Calculated properties

formula & case & method & remark & result \\
\hline
freestanding (011)-oriented ZrO$_{2}$ thin film 8 cation layers thick, cut from the ferroelectric orthorhombic Pca2_1 phase & polar axis [001], positive face: F⁻ added, negative face: O → F, 2 each per 38 Å² & HSE06 on r2SCAN+rVV10 geometries & not checked against measurements; includes the effect of the field from its faces' net charge; it may have no barrier to the lower form; only metastable & excess energy per surface area (mean of both faces, relative to the crystal and free HF and H2O at 0 K) 0.598 J/m²; energy relative to the bulk monoclinic (P21/c) phase and free HF and H2O at 0 K 239.3 meV per cation \\
T-phase (P42/nmc) Hf$_{0.5}$Zr$_{0.5}$O$_{2}$ (100) film with 3 layers of metal ions and vacuum on both sides & bare slab with cations ordered in alternating Hf and Zr planes, Miller indices for a 3.6 × 3.6 × 5.2 Å cell & LDA on r2SCAN+rVV10 geometries & not checked against measurements; the film left that phase as it relaxed, and what it became depends on the search & excess energy per surface area (mean of both faces, relative to the crystal) 1.679 J/m²; energy relative to the bulk monoclinic (P21/c) phase 1380.5 meV per cation; magnitude of the difference between its faces' vacuum levels 0.10 eV \\
a free-standing (111) film of 5 cation layers cut from polar orthorhombic (Pca21) HfO2 & polar axis c, with 6 H2O taken up on each face per 45 Å² cell & one-shot HSE06 on r2SCAN+rVV10 orbitals and geometries & not checked against measurements; includes the effect of the field from its faces' net charge & excess energy per surface area (mean of both faces, relative to the crystal and free H2O at 0 K) -0.421 J/m²; energy relative to the bulk monoclinic (P21/c) phase and free H2O at 0 K -46.1 meV per cation \\